DFT results

Crystal & Space group & Method & Remark & Formation energy per atom [eV per atom] \\
\hline
YScZn6 & P4/mmm & r2SCAN & - & -0.2 \\
Co2Sn3 & P63/mmc & WC & doubtful: it includes the strain energy of another functional's geometry & 0.0 \\
Hg3Cd3SSe5 & P3m1 & SCAN & doubtful: it includes the strain energy of another functional's geometry & -0.4 \\
orthorhombic ReZrSe4 & #65 & PET-OMat-S (machine-learned potential) & - & -0.5 \\
TiVPtSe6 & Cm & r2SCAN+D3(BJ) & - & -0.8 \\
rhombohedral PtMnPb2O6 & #148 & r2SCAN & - & -1.2 \\
GaAlSe2 & P-6m2 & SCAN+rVV10 & - & -0.7 \\
CO2 & P42/mnm & RPA@r2SCAN & - & -1.4 \\